Simulation summary

(100)-oriented Be$_2$MgO$_3$ surface (Imm2) by DFT-r2SCAN => surface energy 1.15 J/m^2
(061)-oriented C49 zirconium disilicide surface by DFT-r2SCAN => surface energy 1.51 J/m^2
Sr3Rh (C2/m), (001) surface by r2SCAN+rVV10 => surface energy 0.30 J/m^2
(100)-oriented BeNiSi surface (Pnma), without spin polarization by DFT-PBEsol => surface energy 1.23 J/m^2